formula; case; theory; remark; Ge–Se distance for the scissile bond (attacked to departing atom) [Å]; r(Ge_attacked–O_molecule) [Å]; r(O_mol···H_transferred) [Å]; Se(leaving)–H(transferred) distance [Å]
GeSe₂ glass; reaction Ge-Se + H2O → Ge-OH + H-Se of one molecule with one Ge-Se bond, at one 2.41 Å bond picked for a low transition state, with the attacked Ge bonded to 4 Se, and the leaving Se to 2 Ge at an angle of 108° to the bond, with the molecule beside it, before it reacts; r2SCAN+rVV10; a learned potential made the glass; 2.42; 3.55; 0.97; 2.77